a-HfO₂ with an OH site density of 6.7 sites/nm², reaction HCOOH → O2CH* + H* (by O-H scission), simulation cell cross-section 1.19 nm² | r²SCAN+rVV10 (remark: one patch of a glass that a learned potential made; other bonds change too) | length of the new H-O bond in the product 0.98 Å | length of the new O-Hf bond in the product 2.28 Å
methylated a-SiO₂ representing SiOCH, with surface densities of 2.8 nm⁻² for Si-CH₃ and 1.4 nm⁻² for OH, reaction ethanedithiol → C2H5S2* + H* (by S-H scission, opening one of the surface's Si-O bonds; ethanedithiol = 1,2-ethanedithiol), simulation cell cross-section 1.45 nm² | r²SCAN+rVV10 (remark: one patch of a glass that a learned potential made; the slab may have a lower form) | length of the new H-O bond in the product 0.97 Å | length of the new S-Si bond in the product 2.11 Å
amorphous WO3 with 4.1 OH per nm² (a model of tungsten's native oxide), reaction O-H* + butanal → O-(butanal·H)*, 1.46 nm² cell | r²SCAN+rVV10 (remark: one patch of a glass that a learned potential made) | length of the new H-O bond in the product 0.99 Å | length of the new C-O bond in the product 1.47 Å